Calculated properties

Q: What does r2SCAN+rVV10 give for ordered CdTe0.2S0.8 in I-4, tetragonal?
A: The volumetric mass density is 5.09 g/cm³, the decomposition energy (negative if stable) is 16 meV atom⁻¹ and the atomisation energy per atom is 2.86 eV/atom.